PBEsol gives CrMoAs2 (Pmc21) a density of states within about 0.2 eV of the Fermi energy of 0.837 states/eV per atom. r2SCAN+SOC gives a (110) slab of tetragonal tungsten arsenide W5As4 (I4/m) (20.3 Å film) a density of states within about 0.2 eV of the Fermi energy of 0.420 states/eV per atom. HSE06 predicts that a (100) film of YAu (about 11 Å thick, with Co for the outermost Au) has a density of states within about 0.2 eV of the Fermi energy of 0.531 states/eV per atom, a spin polarization P close to the Fermi level of 6.55 % and a largest atomic spin magnetic moment of 1.827 Bohr magnetons. HSE06 gives trigonal Sc-Mn-Rh compound Sc2MnRh3 (P-3m1) a density of states within about 0.2 eV of the Fermi energy of 0.225 states/eV per atom, a spin polarization P close to the Fermi level of -11.63 % and a largest atomic spin magnetic moment of 4.287 Bohr magnetons. HSE06 predicts that the (100) surface of Rh3Pt (I4/mmm) (5.7 Å film) has a density of states within about 0.2 eV of the Fermi energy of 0.895 states/eV per atom. r2SCAN+SOC predicts that tetragonal titanium platinum silicide Ti2PtSi2 (P4/mbm) has a density of states within about 0.2 eV of the Fermi energy of 0.568 states/eV per atom. HISS+SOC gives a (110) slab of cubic Au-Bi compound AuBi (Fm-3m) (6.2 Å film) (remark: doubtful) a density of states within about 0.2 eV of the Fermi energy of 0.422 states/eV per atom. WC gives a (110) slab of B2 iron monosilicide (17.4 Å film) a density of states within about 0.2 eV of the Fermi energy of 0.310 states/eV per atom. PBEsol gives a (001) slab of tetragonal Ta-Rh-In compound Ta2Rh2In (I4/mmm) (8.4 Å film) a density of states within about 0.2 eV of the Fermi energy of 1.121 states/eV per atom. EV93 predicts that a (110) film of Mn2Fe3Co2 (about 11 Å thick (on the ordered crystal's own axes), with Pd for the outermost Co) has a density of states within about 0.2 eV of the Fermi energy of 1.129 states/eV per atom, a spin polarization P close to the Fermi level of 10.07 % and a largest atomic spin magnetic moment of 2.735 Bohr magnetons. HISS gives the (110) surface of TaPd (P4/mmm) (5.9 Å film) a density of states within about 0.2 eV of the Fermi energy of 0.604 states/eV per atom. PBEsol predicts that a (100) slab of tetragonal Y-Pd-Au-Ag compound YPdAuAg (I-4m2) (8.3 Å film) has a density of states within about 0.2 eV of the Fermi energy of 0.700 states/eV per atom.